Calculated properties

compound	system	functional	net spin on the atom (in its Voronoi cell) [electrons]
baddeleyite-type HfO2	W–Sc defect pair (WHf–ScHf), charge -1, spin 1, about C1 symmetry, nucleus: Sc with 7 O at 2.07 to 2.35 Å, part of the defect, 3.25 Å from the atom with the most spin	DD-PBE0 on HSE06 geometries	0.003
4H-SiC	vacancy–Ga defect pair (VC–GaSi), 4H polytype, charge 0, spin 1/2, on the hexagonal site of Si and the quasi-cubic site of C, about Cs symmetry, nucleus: C with 4 Si at 1.87 to 1.89 Å, 1.87 Å from the atom with the most spin, mean of 2 alike	r2SCAN on HSE06 geometries	0.039